Computed values

amorphous SiO2 with a surface OH concentration of 4.1 × 10¹⁴ cm⁻², etch step (*O)2SiF2 + SF4(g) → (*O)SiF3 + *OSF3 (SF4 breaking the Si-O back bond; once the site has reacted with 1 HF), cleavage of the 1.61 Å bond of the Si initially coordinated by F at 1.57 and 1.58 Å and O at 1.59 and 1.61 Å, cell area 1.45 nm² by HSE06-D3(BJ)//r²SCAN+rVV10 (remark: not checked against measurements; one patch of a glass that a learned potential made; one site of one small amorphous model; the surface is metastable, as it has a lower form) => E_ads = E(surface + reactant) − E(surface) − E(reactant) -0.58 eV, energy of reaction (infinitely separated reactants to product) -0.27 eV, reaction energy at the most favourable site found (product relative to separated reactants) -0.73 eV
fluorinated (-111) facet of m-HfO2 carrying 18.3 F per square nanometre, ligand transfer F* + SiH4 → H* + SiH3F, which hands H to a top Hf atom (originally bonded to 5 F and 3 O), cell area 1.31 nm² by RPBE//r²SCAN+rVV10 (remark: not checked against measurements; the starting site has a lower form; the surface is metastable, as it has a lower form) => E_ads of the reactant prior to reaction (more negative = stronger binding) 0.35 eV, energy of reaction from the isolated reactants to the adsorbed products, without desorption 1.41 eV, reaction energy from the separated reactants to the separated products, in the surface's lowest form found 0.26 eV
clean NiO(100), etch step COF2(g) → COF (on 1 Ni and 1 O) + F (on 2 Ni), with the surface's Ni-O parted (COF2 breaking its C-F bond), cell area 1.38 nm² by ωB97M-V//r²SCAN+rVV10 (remark: not checked against measurements; no Hubbard U; the adsorbed state is a chemically bound adduct; the path starts from an adduct) => E_ads of the reactant prior to reaction (more negative = stronger binding) -1.06 eV
otherwise clean InN(11-20) surface, reaction NH3(g) + H* → NH2* + H2(g) (exchange with a surface group; the molecule's H atom bonds to the surface group's H atom, and the rest of the molecule stays on the surface) at a surface In atom, surface supercell of 1.40 nm² by HSE06-D3(BJ)//r²SCAN+rVV10 (remark: not checked against measurements) => adsorption energy before reaction, E(adsorbed) − E(separated) -1.67 eV, ΔE_rxn from the separated reactants to the separated products 0.20 eV, energy of reaction from isolated reactants to adsorbed products, before any product desorbs 0.01 eV, desorption energy of the gaseous product 0.19 eV
Si(111):Br (1 Br per top Si), etch step (*Si)3SiBr + H2O(g) → (*Si)2SiBr(OH) + *SiH (H2O breaking the Si-Si back bond), in-plane cell area of 1.15 nm² by rev-vdW-DF2//r²SCAN+rVV10 (remark: not checked against measurements) => E_ads = E(surface + reactant) − E(surface) − E(reactant) -0.15 eV
ZB ZnS(110) with H2S at one per top Zn site, one in three dissociated to SH and H, etch step *Zn + *SH + HCl(g) → *Zn-Cl + H2S(g) (HCl turning SH into H2S), cell area 1.22 nm² by rev-vdW-DF2//r²SCAN+rVV10 (remark: not checked against measurements; the reference surface relaxed to a lower form) => E_ads of the reactant prior to reaction (more negative = stronger binding) -0.33 eV, ΔE_rxn (separated reactants → separated products) -0.36 eV, reaction energy ΔE = E(separated products) − E(separated reactants), best site found -0.37 eV
clean (2×2)-reconstructed InP(111)A surface, reaction Ga(CH3)3(g) → Ga(CH3)2* + CH3* (dissociative adsorption; Ga(CH3)2 goes to the P atom and CH3 to the In atom) at two bonded surface atoms (bare In and bare P), surface supercell of 1.80 nm² by HSE06-D3(BJ)//r²SCAN+rVV10 (remark: not checked against measurements) => adsorption energy before reaction, E(adsorbed) − E(separated) -0.95 eV, E_rxn (product vs. separated reactants) -1.53 eV
2 × 1 H-covered (001) surface of cubic 3C-SiC, reaction SiH3(g) + H* → SiH4(g) (abstraction by a radical) at a surface Si atom, surface supercell of 1.52 nm² by rev-vdW-DF2//r²SCAN+rVV10 (remark: not checked against measurements) => adsorption energy before reaction, E(adsorbed) − E(separated) -0.26 eV, ΔE_rxn from the separated reactants to the separated products -0.31 eV, energy of reaction from isolated reactants to adsorbed products, before any product desorbs -0.44 eV, desorption energy of the gaseous product 0.14 eV
alpha-AlF3 (01-12), 6-fold coordinated site, ligand transfer F* + SiCl(CH3)3 → Cl* + SiF(CH3)3, which hands Cl to a top Al atom (originally bonded to 6 F), cell area 1.92 nm² by RPBE//r²SCAN+rVV10 (remark: not checked against measurements) => E_ads of the reactant prior to reaction (more negative = stronger binding) -0.04 eV, energy of reaction from the isolated reactants to the adsorbed products, without desorption 0.75 eV, reaction energy from the separated reactants to the separated products, in the surface's lowest form found 0.07 eV
bare monoclinic WO3(001), reaction NH3 → NH2* + H* (dissociative adsorption), surface supercell of 1.08 nm² by rev-vdW-DF2//r²SCAN+rVV10 (remark: not checked against measurements) => adsorption energy before reaction, E(adsorbed) − E(separated) -1.41 eV, E_rxn (product vs. separated reactants) 0.51 eV, reaction energy relative to the separated reactants, product at the best site found 0.24 eV
β-phase ZrF4(-111), ligand transfer F* + Zn(CH3)2 → CH3* + ZnF(CH3), which hands CH3 to a top Zr atom (originally bonded to 6 F), cell area 1.80 nm² by RPBE//r²SCAN+rVV10 (remark: not checked against measurements) => E_ads of the reactant prior to reaction (more negative = stronger binding) 0.32 eV, ΔE_rxn (separated reactants → separated products) 1.40 eV, energy of reaction from the isolated reactants to the adsorbed products, without desorption 1.13 eV, product desorption energy 0.27 eV
CoCl2(10-14) carrying one additional CoCl2 formula unit, ligand transfer Cl* + Hhfac → hfac* + HCl, which hands hfac to the added Co atom (originally bonded to 4 Cl), cell area 1.49 nm² by RPBE//r²SCAN+rVV10 (remark: not checked against measurements) => E_ads of the reactant prior to reaction (more negative = stronger binding) 0.20 eV, ΔE_rxn (separated reactants → separated products) 0.17 eV, energy of reaction from the isolated reactants to the adsorbed products, without desorption 0.29 eV, product desorption energy -0.12 eV
NH2/NH-terminated β-Si3N4(0001) (6.0 NH2/nm², 6.0 NH/nm²), etch step (*N)ZrF3 + HF(g) → *NH + ZrF4(g) (HF breaking the last Zr-N back bond; once the site has reacted with 2 HF; Zr in place of the reacting Si atom; the site also has a dative bond to *NH2), in-plane cell area of 1.50 nm² by HSE06-D3(BJ)//r²SCAN+rVV10 (remark: not checked against measurements) => E_ads = E(surface + reactant) − E(surface) − E(reactant) -0.84 eV
α-Al2O3(0001) hydroxylated to 5.1 terminal OH/nm² and 5.1 bridging OH/nm², reaction O-H* + InMe3 → O-InMe2* + CH4 (first ligand exchange), simulation cell of area 1.37 nm² by rev-vdW-DF2//r²SCAN+rVV10 (remark: not checked against measurements) => E(pre-reaction complex) − E(surface) − E(gas-phase reactant) -0.71 eV, ΔE_rxn (separated reactants → separated products) -2.32 eV, E(adsorbed products before desorption) − E(separated reactants) -1.90 eV
a-Si2N2O slab carrying 1.7 NH2, 3.4 OH and 3.4 NH per nm² of surface, etch step (*NH)(*O)SiF2 + HF(g) → (*NH)SiF3 + *OH (HF breaking the Si-O back bond, with a neighbouring group of the surface as the proton's relay; once the site has reacted with 1 HF), at the Si that loses its 1.62 Å bond, starting from F at 1.58 and 1.60 Å, O at 1.62 Å and N at 1.68 Å, 1.18 nm² surface cell by rev-vdW-DF2//r²SCAN+rVV10 (remark: not checked against measurements; one patch of a glass that a learned potential made; one site of one small amorphous model; the surface is metastable, as it has a lower form) => E_ads = E(surface + reactant) − E(surface) − E(reactant) -0.99 eV, reaction energy at the most favourable site found (product relative to separated reactants) -0.73 eV
hydroxylated hexagonal-phase La2O3 (0001) (OH coverage = 10.0 nm⁻²), reaction O-AlMeCl* + H2O → O-AlCl(OH)* + CH4 (co-reactant's ligand exchange; following O-H* + AlMe2Cl → O-AlMeCl* + CH4; the grafted Al is bonded to one O and one OH of the surface), surface supercell of 1.20 nm² by RPBE//r²SCAN+rVV10 (remark: not checked against measurements) => adsorption energy before reaction, E(adsorbed) − E(separated) -0.28 eV, ΔE_rxn from the separated reactants to the separated products -1.49 eV, E_rxn at the most stable site found (separated products vs. separated reactants) -1.53 eV, energy of reaction from isolated reactants to adsorbed products, before any product desorbs -1.38 eV, desorption energy of the gaseous product -0.10 eV
clean monoclinic ZrO2(001) surface, etch step *ZrCl + HCl(g) → *ZrCl-Cl + H (on 1 O), where Cl is shared with Zr (HCl splitting its H-Cl bond; once the site has reacted with 1 HCl), in-plane cell area of 1.07 nm² by HSE06-D3(BJ)//r²SCAN+rVV10 (remark: not checked against measurements; the surface is metastable, as it has a lower form) => E_ads = E(surface + reactant) − E(surface) − E(reactant) -0.52 eV, energy of reaction (infinitely separated reactants to product) -1.19 eV, energy change for the same dissociation from isolated reactants to the lowest-energy product found, in any bonding arrangement -2.01 eV
otherwise clean GaSb(110), reaction H2(g) + CH3* → H* + CH4(g) (exchange with a surface group; the molecule's H atom bonds to the surface group's C atom, and the rest of the molecule stays on the surface) at a surface Ga atom, a neighbouring Sb bears H, 1.58 nm² cell by r²SCAN+rVV10 (remark: not checked against measurements) => adsorption energy before reaction, E(adsorbed) − E(separated) -0.08 eV, ΔE_rxn from the separated reactants to the separated products -0.08 eV, E_rxn at the most stable site found (separated products vs. separated reactants) -0.34 eV, energy of reaction from isolated reactants to adsorbed products, before any product desorbs -0.28 eV, desorption energy of the gaseous product 0.20 eV
hydroxylated rutile SnO2 (110) surface with terminal and bridging OH densities of 4.7 and 4.7 nm⁻² respectively, reaction O-H* + SnEt4 → O-SnEt3* + C2H6 (first ligand exchange), surface supercell of 1.29 nm² by HSE06-D3(BJ)//r²SCAN+rVV10 (remark: not checked against measurements; sensitive to the slab's thickness) => adsorption energy before reaction, E(adsorbed) − E(separated) -0.79 eV, E_rxn at the most stable site found (separated products vs. separated reactants) -1.41 eV
Au(111) surface, no adsorbates or surface termination groups, reaction N2H4 → NHNH2* + H* (dissociative adsorption), surface supercell of 1.16 nm² by r²SCAN+rVV10 (remark: not checked against measurements) => adsorption energy before reaction, E(adsorbed) − E(separated) -0.87 eV, E_rxn (product vs. separated reactants) 0.53 eV, reaction energy relative to the separated reactants, product at the best site found 0.28 eV
diamond(111), with one H on each top C atom, etch step (*C)2CH2 + H(g) → (*C)CH3 + *C• (H• breaking the C-C back bond; once the site has reacted with 1 H2), 0.88 nm² cell by HSE06-D3(BJ)//r²SCAN+rVV10 (remark: not checked against measurements) => E_ads of the reactant prior to reaction (more negative = stronger binding) 0.01 eV
H-covered 2×2 GaN(0001) with adsorbed N adatoms, reaction AlCl3(g) + H* → AlCl2* + HCl(g) (exchange with a surface group; the molecule's Cl atom bonds to the surface group's H atom, and the rest of the molecule stays on the surface) at a surface N adatom, surface supercell of 1.05 nm² by RPBE//r²SCAN+rVV10 (remark: not checked against measurements) => adsorption energy before reaction, E(adsorbed) − E(separated) -1.97 eV, ΔE_rxn from the separated reactants to the separated products 0.73 eV
clean (2×2)-reconstructed InAs(111)B surface, reaction Sb(CH3)3(g) → Sb(CH3)2* + CH3* (dissociative adsorption) at two atoms of one trimer (bare As and bare As), surface supercell of 1.92 nm² by RPBE//r²SCAN+rVV10 (remark: not checked against measurements) => adsorption energy before reaction, E(adsorbed) − E(separated) 0.25 eV, reaction energy relative to the separated reactants, product at the best site found 0.28 eV
H/Ge(100)-(2×1) with H-Ge-Ge-H dimers, etch step (*Ge)2(*GeH)GeH + Br(g) → (*Ge)2(*GeH)Ge• + HBr(g) (Br• taking H), in-plane cell area of 1.28 nm² by rev-vdW-DF2//r²SCAN+rVV10 (remark: not checked against measurements; a state is metallic, and so sensitive to the k-mesh; the gas has taken charge in one state, which semilocal DFT tends to put too low; without the halogen atom's spin-orbit coupling) => E_ads = E(surface + reactant) − E(surface) − E(reactant) -1.69 eV